Computed values

LDA predicts that tetragonal nickel phosphide (Ni3P2) (P-4m2) (uniaxially strained by +3% along [100]) has a density of states within about 0.2 eV of the Fermi energy of 0.742 states/eV per atom.
v2-sregTM gives orthorhombic Th4N2Sb2SO (C222) a photon energy at which the absorption coefficient reaches 10 μm⁻¹ of 1.027 eV, a reflectance at 589 nm of 39.34 %, a refractive index at 589 nm of 3.976, an optical constant k at λ = 589 nm of 1.207, a refractive index at 193 nm of 1.553 and an optical constant k at λ = 193 nm of 1.717.
GAM predicts that trigonal In4Al2PAs5 (P3m1) has a cell volume per atom of 27.7 Å³ per atom.
PBE0 gives monoclinic tin platinum sulfide (SnPt3S8) (C2/m) a calculated minimum direct energy gap of 2.509 eV.
r2SCAN+D3(BJ) predicts that triclinic C16H22O8 (P-1) (at 1 gigapascals) has a wavenumber of the lowest-lying optical phonon at the Brillouin zone centre (negative if imaginary) of 59.06 cm^-1.
r2SCAN gives coesite (SiO2) (C2/c) (-1% (100) biaxial strain) an orientationally averaged effective hole mass (harmonic average) of 3.232 m_0, a median of the optical transition energies of 14.38 eV, an energy relative to the unstrained structure of 1.942 meV/atom and a half-trace of the in-plane stress tensor (compression negative) of -2.298 GPa.
PBEsol predicts that tetragonal AuAlSiO4 (I-4) (remark: doubtful) has a mean clamped-ion dielectric constant of 3.687 and a direction-averaged n(0) of 1.920.
When SrO (Fm-3m) is measured, the bulk modulus is 91.2 GPa (adiabatic). rev-vdW-DF2 predicts that rocksalt SrO (Fm-3m) has a K_0 of 91 GPa.